Simulation summary

Q: What does r2SCAN+rVV10 give for wurtzite-phase AlN in which 25% of the cations are replaced by magnesium and 25% by zirconium, with the substituents filling entire cation columns along the polar axis (mechanically free, Al₂₄Mg₁₂Zr₁₂N₄₈ cell, homogeneous polarity inversion along the layered hexagonal pathway) (remark: not checked against measurements)?
A: The energy barrier for polarization reversal is 66.0 meV per formula unit, the reaction energy of polarization switching, E_final − E_initial, without dopant rearrangement is -1.8 meV per formula unit and the spontaneous polarization P_s (half the switched charge along c) is 92.9 μC cm⁻².

Q: What does DFT-r2SCAN give for gadolinium-doped Hf₀.₇₅Zr₀.₂₅O₂ in the polar Pca2_1 phase, Gd on 6.25% of cation sites with compensating V_O on 1.56% of O sites (stress-free, single Hf₂₃Zr₇Gd₂O₆₃ special quasirandom structure, collective polarization reversal through the nonpolar tetragonal intermediate) (remark: not checked against measurements; the tetragonal structure is distorted)?
A: The energy barrier for polarization reversal is 59.0 meV per formula unit, the reaction energy of polarization switching, E_final − E_initial, without dopant rearrangement is 22.4 meV per formula unit and the spontaneous polarization P_s (half the switched charge along c) is 47.3 μC cm⁻².

Task: estimate the DFT-PBEsol result for wurtzite-structure Al₀.₇₅Sc₀.₂₅N with 6.25% anion-site occupancy by oxygen and 2.08% charge-compensating metal-site vacancies ((0001) epitaxial film, -3% biaxial strain, alloy modeled by one Al₃₅Sc₁₂N₄₅O₃ SQS, polarization reversal of 48 formula units along the lowest path found without constraints) (remark: not checked against measurements).
Answer: energy barrier for polarization reversal 76.8 meV per formula unit

Q: What does HSE06 on r2SCAN+rVV10 geometries give for wurtzite ZnO with 25% Ca on the cation sublattice ((0001) film, 0% biaxial strain, Zn₃₆Ca₁₂O₄₈ SQS cell, homogeneous polarization switching via the h-BN-like structure) (remark: not checked against measurements)?
A: The energy barrier for polarization reversal is 199.6 meV per formula unit.